LDA gives CdCl6Ge2 [P-3m1, trigonal] a shear modulus (Hill average) of 12.03 GPa, a Young's modulus (Hill average) of 31.29 GPa, an elastic constant C11 of 56.15 GPa, an elastic constant C12 of 21.24 GPa and an elastic constant C13 of 16.54 GPa.